{"compound": "CaIn2I4", "space_group": "C2/m", "method": "WC", "average electron effective mass [m_0]": 0.59}
{"compound": "C5H5ClISb", "space_group": "P21/m", "method": "rVV10", "remark": "doubtful", "average electron effective mass [m_0]": 0.96}
{"compound": "orthorhombic B1 Ga1 N2", "space_group": "Pmma, orthorhombic", "method": "DFT-LDA", "average electron effective mass [m_0]": 0.55}
{"compound": "triclinic C14H4Se12", "space_group": "P-1, triclinic", "system": "on the lattice of C14H4S12", "method": "r2SCAN+D3(BJ)", "average electron effective mass [m_0]": 1.71}
{"compound": "orthorhombic chlorosilane (SiH3Cl)", "space_group": "Cmc21, orthorhombic", "method": "r2SCAN+D3(BJ)", "average electron effective mass [m_0]": 0.73}
{"compound": "triclinic Na1 Sb1 Te2", "space_group": "P1, triclinic", "system": "P1 order with 58% unlike pairs", "method": "r2SCAN meta-GGA", "remark": "doubtful", "average electron effective mass [m_0]": 0.30}
{"compound": "orthorhombic Ag1 Al1 S1 Te1", "space_group": "I212121, orthorhombic", "method": "DFT (PBEsol)", "average electron effective mass [m_0]": 0.17}
{"compound": "beta-acetonitrile (methyl cyanide)", "method": "GLLB-SC", "average electron effective mass [m_0]": 1.60}
{"compound": "rhombohedral ordered K0.5Li1.5S", "space_group": "R-3m, rhombohedral", "method": "r2SCAN meta-GGA", "average electron effective mass [m_0]": 0.45}
{"compound": "triclinic C9H6FNO3Se", "space_group": "P-1, triclinic", "method": "rVV10", "average electron effective mass [m_0]": 6.42}
{"compound": "trigonal Hg1 Pb5 S3 Te3", "space_group": "P3m1, trigonal", "method": "r2SCAN+rVV10", "average electron effective mass [m_0]": 0.34}
{"compound": "CSe2", "space_group": "P42/mnm", "system": "at 1 GPa", "method": "DFT-LDA", "average electron effective mass [m_0]": 1.08}